clean Si(001)-2×1, strained by +1.5% in its plane, reaction PH3(g) → PH2* + H* (dissociative adsorption) at the two atoms of one dimer (bare Si and bare Si), 2.44 nm² cell by rev-vdW-DF2//r2SCAN+rVV10 (remark: not checked against measurements) -> binding energy before reaction (negative if bound) -1.14 eV, overall reaction energy, from the separated reactants to the product -2.18 eV